With PBEsol ΔSCF on r2SCAN+rVV10 geometries, we obtain for a C atom (in C5H7O2; bonded to H and 2 C) of reacted acetylacetone (enol) (split into C5H7O2 (on Hf) and H (on N)) on aminated monoclinic HfO2(001) (bridging NH2: 3.8 nm⁻², bridging OH: 3.8 nm⁻²) (at a coverage of 0.95/nm²) (remark: not checked against measurements; the surface is metastable, as it has a lower form; other products may be lower) a C 1s core-level shift with respect to the C bound to H and 2 C atoms in gaseous Hacac of -0.90 eV.
With r2SCAN ΔSCF on r2SCAN+rVV10 geometries, we obtain for a C atom (bonded to 2 H, N and C) of intact adsorbed BuNH2 on Ru(0001)-p(2×2)-O (θ = 1/4, hcp sites) (at a coverage of 0.99/nm²) (remark: not checked against measurements) a core-level C 1s binding-energy shift (relative to C bonded to 2 H, N and C in gaseous BuNH2, after adding the adsorbate-free surface's work function) of -0.45 eV, an initial-state part of the C 1s shift (relative to C bonded to 2 H, N and C in gaseous BuNH2, after adding the adsorbate-free surface's work function) of 1.61 eV and a final-state (screening) part of the C 1s shift (relative to C bonded to 2 H, N and C in gaseous BuNH2, after adding the adsorbate-free surface's work function) of -2.06 eV.
Calculations on a C atom (in C10H14IrO4; bonded to H and 2 C; C-C 1.39 to 1.42 Å) of the adsorbed product of the step O-H* + Ir(acac)3 → O-Ir(acac)2* + Hacac on α-Al2O3 (0001) (hydroxylated, bridging OH: 15.3 nm⁻²) (at a coverage of 0.73/nm²) with PBEsol ΔSCF on r2SCAN+rVV10 geometries (remark: not checked against measurements; the product may have lower forms) yield a core-level C 1s binding-energy shift (relative to C bonded to H and 2 C in gaseous Ir(acac)3) of -1.26 eV.
Calculations on a C atom (bonded to H, 2 C and Ru; one of 4 alike) of intact adsorbed tricarbonyl(1,3-cyclohexadiene)ruthenium on pristine Mo(110) (at a coverage of 0.89/nm²) with r2SCAN ΔSCF on r2SCAN+rVV10 geometries (remark: not checked against measurements; a charge-transfer final state, so the main line may lie higher) yield a core-level C 1s binding-energy shift (relative to C bonded to H, 2 C and Ru in gaseous Ru(chd)(CO)3, 1.43, 1.51 and 2.22 Å from its heavy neighbours, after adding the adsorbate-free surface's work function) of -1.48 eV and a final-state (screening) part of the C 1s shift (relative to C bonded to H, 2 C and Ru in gaseous Ru(chd)(CO)3, 1.43, 1.51 and 2.22 Å from its heavy neighbours, after adding the adsorbate-free surface's work function) of -2.11 eV.